Within ωB97M-V//r2SCAN+rVV10, the reaction O-Hf(OMe)3* + H → O-Hf(OMe)2* + MeOH (ligand's removal by a hydrogen atom; following O-H* + Hf(OMe)4 → O-Hf(OMe)3* + MeOH; the grafted Hf is bonded to one O and one OH of the surface) on silanol-terminated SiO2(101) in the α-cristobalite structure, αOH = 4.9 OH/nm² (single silanols only) (lateral cell area of 1.63 nm²) (remark: not checked against measurements) is found to have an adsorption energy prior to reaction, negative for binding of 0.08 eV, an overall reaction energy, from separated reactants to separated products of 0.79 eV, a reaction energy ΔE, separated reactants → adsorbed products (before desorption) of 0.07 eV and an energy required to desorb the gaseous product of 0.72 eV.
Within HSE06-D3(BJ)//r2SCAN+rVV10 with a CCSD(T) cluster correction, the reaction N-H* + GaMe3 → N-GaMe2* + CH4 (first ligand exchange) on NH2/H-terminated Si(100)-(2×1) (one of each per dimer, all NH2 on the same side of the dimer row) (lateral cell size 1.18 nm²) (remark: not checked against measurements) is found to have an adsorption energy prior to reaction (negative values indicate binding) of -1.06 eV, an energy of the separated products relative to the separated reactants of -1.55 eV, a ΔE (separated reactants → adsorbed products, before desorption) of -1.73 eV and a ΔE_des (gaseous product) of 0.18 eV.